Calculated properties

perovskite CaTiO3 with 6 Sr for Ca and 6 Hf for Ti in 8 formula units, one quasi-random cell, stress-free, space group P1 by r²SCAN+rVV10 (remark: not checked against measurements) => average Ca–ligand bond length 2.480 Å, d_min of Ca bonds 2.345 Å, ECoN(Ca) 6.2, maximum atomic displacement of Ca relative to its ideal position 0.31 Å, average Sr–ligand bond length 2.682 Å, d_min of Sr bonds 2.462 Å
perovskite CaTiO3 with 1 Nd for Ca and 1 Al for Ti in 8 formula units, one quasi-random cell, stress-free, space group P1 by r²SCAN+rVV10 (remark: not checked against measurements) => average Ca–ligand bond length 2.477 Å, d_min of Ca bonds 2.316 Å, ECoN(Ca) 7.8, maximum atomic displacement of Ca relative to its ideal position 0.29 Å, average Nd–ligand bond length 2.503 Å, d_min of Nd bonds 2.358 Å